According to TASK, CaCdOS (space group P63mc) (+1% uniaxial strain along [0001]) has a CBM effective mass of 0.36 mₑ. At the r2SCAN+D3(BJ) level, scandium oxyiodide (space group C2/m) (-3% biaxial strain in the (100) plane) shows a CBM effective mass of 1.47 mₑ. According to GGA-PBEsol, Pb2CdSnS4 (space group R3m) (remark: doubtful) has a CBM effective mass of 0.16 mₑ. At the GGA-PBEsol level, In3GaAl2Sb5P (space group Cm) (on the lattice of In3GaAl2As5P) (remark: doubtful: this method may have relaxed the cell to another structure than the given one) shows a CBM effective mass of 0.26 mₑ.